Simulation summary

Within r2SCAN+rVV10, tetrakis(ethylmethylamido)hafnium adsorbed on a full inhibitor layer of butylphosphonic acid (bound by BuPO3H2 → PC4H10O3* + ½ H2; 5.4 per nm²) on Cu(111) (clean surface) (1.48 nm² surface unit cell) (remark: not checked against measurements) is found to have a molecular adsorption energy (negative if bound) of -0.59 eV.

An In atom (bonded to 5 O; 3.73 Å from the defect) at an O vacancy holding two H (charge +2; as one H on metal and a hydroxyl; the missing O was bonded to 4 In; nearest metals In at 2.0 Å, In at 2.3 Å, In at 2.4 Å, In at 3.0 Å and In at 3.7 Å) in amorphous In2O3 was studied in HSE06 on r2SCAN geometries (remark: such values missed their lab check, which had only other elements; a learned potential made the glass; the sign means little, as η is near 1), where its QCC C_Q for In-115 equals 247 MHz.

A surface Si atom (bonded to O and Si, and to F and Cl of the adsorbate; 0.6 Å above the adsorbate-free surface's top heavy atom) beside reacted ClF3 (split into Cl (on Si) and 3 × F (on Si)) on Si(100)-(2×1), with one OH and one H on each dimer, and every OH on the same side of the row (coverage 0.85 per nm²) was studied in r2SCAN+rVV10 (remark: other products may be lower), where its Si–O bond length equals 1.64 Å, its r(Si-Si) equals 2.34 Å, its Si–F bond length to the adsorbate equals 1.60 Å and its Si–Cl bond length to the adsorbate equals 2.03 Å.

Within r2SCAN+rVV10, the reaction Cl* + H* → HCl(g) (recombinative desorption) at two top atoms that surface each other across a trough (Ga-Cl and N-H) on otherwise clean GaN(101̄0) surface (surface cell area 1.32 nm²) (remark: not checked against measurements) is found to have a reaction energy to the separated products of 2.87 eV.

Within HSE06-D3(BJ)//r2SCAN+rVV10, the reaction O-AlMe(OiPr)* + O3 → O-Al(OiPr)(OOOMe)* (oxidant's insertion; following O-H* + AlMe2(OiPr) → O-AlMe(OiPr)* + CH4; the grafted Al is bonded to one O and one OH of the surface) on hydroxylated α-Al2O3(0001), with 15.3 bridging OH per nm² (1.37 nm² cell) (remark: not checked against measurements; a barrierless path may exist; a higher saddle may lie on the way; a lower path may exist; one determinant describes ozone poorly; the saddle covers only a later part of the step; the saddle may be that of another motion) is found to have an Ea (relative to the path's starting point) of 0.16 eV, a transition-state energy relative to the separated reactants of -1.12 eV and a reverse activation energy of 2.39 eV.

Within scalar-relativistic r2SCAN, an isolated system of one neutral titanium atom and one neutral rhodium atom (spin-polarized (unrestricted), lowest state found) is found to have a number of spin-up minus spin-down electrons with the atoms 0.25 Å apart of 1, a number of spin-up minus spin-down electrons with the atoms 0.3 Å apart of 1, a number of spin-up minus spin-down electrons with the atoms 0.35 Å apart of 1, a number of spin-up minus spin-down electrons with the atoms 0.4 Å apart of 1, a number of spin-up minus spin-down electrons with the atoms 0.45 Å apart of 1 and a number of spin-up minus spin-down electrons with the atoms 0.5 Å apart of 3.

Within rev-vdW-DF2, the surface reaction TiF₃_ads → TiF₂_ads + F_ads on TiN(100), N/Ti termination (remark: this method missed its lab check) is found to have a reaction barrier measured from the adsorbed reactant of 1.39 eV.

Within DD-RSH-CAM, P at the S position (P_S) in tungstenite (tungsten disulphide) (P6₃/mmc) is found to have a minimum P–W interatomic distance in charge state 0 of 2.41 Å, an off-centre displacement of the P atom at charge 0 of 0.06 Å, a minimum P–W interatomic distance in charge state -1 of 2.43 Å and an off-centre displacement of the P atom at charge -1 of 0.08 Å.

Within vdW-DF2, ZnEt2 adsorbed on Ru(0001), with a full layer of H in fcc hollows (coverage 0.63 per nm², intact) (remark: not checked against measurements) is found to have an adsorption energy (negative if bound) of -0.48 eV.

the silyl-transfer reaction SiHCl₃ + Si₂Cl₆ → SiHCl₂SiCl₃ + SiCl₄ in the gas phase was studied in PW6B95-D3(BJ)//ωB97X-D3(BJ) (remark: not checked against measurements), where its activation enthalpy ΔH‡ at 298 K for the singlet pathway from isolated reactants equals 270.9 kJ mol⁻¹.

Within optB88-vdW//r2SCAN+rVV10, an inhibitor layer of 1,2,4-triazole (bound by triazole + OH* → C2H2N3* + H2O) on non-crystalline HfO₂ with 6.7 surface OH groups per square nanometer (1.19 nm² surface unit cell) (remark: r2SCAN+rVV10 missed its lab check on layers' densities and losses; one patch of a glass that a learned potential made) is found to have a mean reaction energy of the molecules added between 0 and 0.8 per nm² of -0.42 eV, a mean reaction energy of the molecules added between 0.8 and 1.7 per nm² of -0.64 eV, a mean reaction energy of the molecules added between 1.7 and 2.5 per nm² of -0.12 eV, a mean reaction energy of the molecules added between 2.5 and 3.3 per nm² of -0.42 eV, a mean reaction energy of the molecules added between 3.3 and 4.2 per nm² of -0.21 eV and a mean reaction energy of the molecules added between 4.2 and 5 per nm² of 0.74 eV.

the reaction MoO2Cl2* + AlH2* → AlH2Cl* + MoO2Cl* on Mo(110) was studied in harmonic transition-state theory on optB88-vdW//rev-vdW-DF2 (remark: the same calculation in rev-vdW-DF2 missed its lab check on barriers; close to its periodic image, so may depend on the cell's size; only an estimate, as no saddle converged), where its lg(kf/s⁻¹) at 200 °C, site-normalised, unit coverages equals 7.5, its lg(kf/s⁻¹) at 300 °C, site-normalised, unit coverages equals 8.4, its lg(kf/s⁻¹) at 400 °C, site-normalised, unit coverages equals 9.1 and its log10 of the reverse rate coefficient in s⁻¹ per surface site at 300 °C, for unit coverages of the reacting species equals 6.6.

an isolated system of one neutral titanium atom and one neutral yttrium atom (spin-polarized (unrestricted), lowest state found) was studied in scalar-relativistic r2SCAN, where its number of spin-up minus spin-down electrons with the atoms 0.25 Å apart equals 1, its number of spin-up minus spin-down electrons with the atoms 0.3 Å apart equals 3, its number of spin-up minus spin-down electrons with the atoms 0.35 Å apart equals 3, its number of spin-up minus spin-down electrons with the atoms 0.4 Å apart equals 3, its number of spin-up minus spin-down electrons with the atoms 0.45 Å apart equals 3 and its number of spin-up minus spin-down electrons with the atoms 0.5 Å apart equals 1.

Within r2SCAN+SOC, Ca7Tl3N2 (Cmmm) (r2SCAN structure, axes c < a < b) is found to have an a-axis ρ₀λ figure of merit in the constant-mean-free-path approximation of 30.4 ×10⁻¹⁶ Ω m², a ρ₀λ product along b (constant mean free path approximation) of 86.4 ×10⁻¹⁶ Ω m², a ρ₀λ product along c (constant mean free path approximation) of 15.5 ×10⁻¹⁶ Ω m² and a ρλ product (constant mean free path, from the direction-averaged conductivity) of 27.5 ×10⁻¹⁶ Ω m².

Within transition-state theory on ωB97M-V//r2SCAN+rVV10, the reaction HfCl4 → HfCl4* (between the inhibitors) at a full inhibitor layer of (dimethylamino)trimethylsilane (bound by SiMe3(NMe2) + H* → SiC3H9* + C2H7N; 3.4 per nm²), less one molecule per cell, on non-crystalline InGaZnO₄ with 6.9 surface OH groups per square nanometer (surface cell area 1.16 nm², p = 10 Pa) (remark: not checked against measurements; from a constrained structure, not a true saddle; one patch of a glass that a learned potential made; the slab has a lower form; the top may be a constrained point on the way into the layer; with estimated vibrations) is found to have a log₁₀ of the net reaction rate per surface site (s⁻¹) at 150 °C, side reactions ignored of 2.1, a log₁₀ of the net reaction rate per surface site (s⁻¹) at 250 °C, side reactions ignored of 1.6 and a log₁₀ of the net reaction rate per surface site (s⁻¹) at 350 °C, side reactions ignored of 1.3.

Within r2SCAN-D4//ωB97X-D3(BJ), the gas-phase dissociative ionization e⁻ + AlF3(PMe3) → AlF2(PMe3)⁺ + F + 2 e⁻ (remark: not checked against measurements) is found to have a 0 K thermochemical threshold energy of 12.63 eV.

The etch step (*O)3SiF + F(g) → (*O)2SiF2 + *O• (F• breaking the Si-O back bond, from the Si side) on α-cristobalite SiO₂(101) with an F coverage of 4.9 nm⁻² (surface unit cell of 1.63 nm²) was studied in HSE06-D3(BJ)//r2SCAN+rVV10 (remark: this method missed its lab check on barriers; a barrierless path may exist; semilocal DFT tends to lower or remove radicals' barriers), where its activation energy Ea, referenced to the adsorbed state equals 0.14 eV, its transition-state energy relative to the separated reactants equals 0.01 eV, its reverse activation energy equals 0.78 eV and its max_(i<j) (Ej − Ei) along the reaction path equals 0.14 eV.

Within r2SCAN, an ordered alloy with magnesium at a site fraction x = 1/8 on the gallium sublattice of GaAs (gallium(III) arsenide) (F4̄3m) (charge-neutral Ga₇MgAs₈ cell with F4̄3m symmetry, under [111] uniaxial tensile stress, remaining stresses zero) is found to have a σ_true (tension, ε = 14.4%) of 11.3 GPa, a σ_true (tension, ε = 15%) of 11.2 GPa, a σ_true (tension, ε = 15.6%) of 11.2 GPa, a σ_true (tension, ε = 16.2%) of 10.1 GPa and a σ_true (tension, ε = 17.5%) of 6.98 GPa.

the reaction CH2CHCCH* → CH2CHCC* + H* on Al/Co-terminated CoAl(110) was studied in RPBE//rev-vdW-DF2, where its reaction barrier measured from the adsorbed reactant equals 0.91 eV and its apparent activation barrier, referenced to the gas-phase reactant equals -0.94 eV.

a bilayer of α-In2Se3-type Ga2S3 (fourfold side down) midway between AbBcA BcCaB and AbBcA CaAbC stacking (site letters run upward through the stack, cations lowercase and anions uppercase) was studied in optB86b-vdW (remark: not checked against measurements; sensitive to the choice of valence shells), where its energy relative to AbBcA BcCaB stacking equals 17.62 meV per unit cell and its vertical distance between the nearest atomic planes of adjacent layers equals 3.213 Å.

the gas-phase dissociative electron attachment e⁻ + PCl2(NEtMe) → PCl2 + NEtMe⁻ was studied in ωB97M-V//ωB97X-D3(BJ) (remark: not checked against measurements), where its 0 K thermochemical threshold energy equals 2.55 eV.

Within ωB97M-V//ωB97X-D3(BJ), the gas-phase dissociation Rh(EtCp)(C2H4)⁺ → Rh(EtCp) + C2H4⁺ (remark: not checked against measurements) is found to have a dissociation energy at 0 K of 5.57 eV.

Within PBEsol, NaCl-type GaN with 6.25% Zn and 2.08% Mo substitution on the cation sublattice (σ = 0, single SQS configuration, Ga₄₄Zn₃MoN₄₈) (remark: not checked against measurements) is found to have a unit-cell parameter a of 4.234 Å.

the gas-phase dissociation MoCl3(NEt2) → MoCl2(NEt2) + Cl was studied in ωB97M-V//ωB97X-D3(BJ) (remark: not checked against measurements), where its bond cleavage energy at 0 K equals 3.36 eV.